We ran LDA on Sc₃Zn₂In in P4/mmm (remark: doubtful: it includes the strain energy of another functional's geometry) and found that its E_f is -0.45 eV/atom.
When Y₂Cr₂C₃ in C2/m ((001) plane strained biaxially by -1%) is calculated with PBEsol+DMFT, the calculated bandgap energy is 0.00 eV.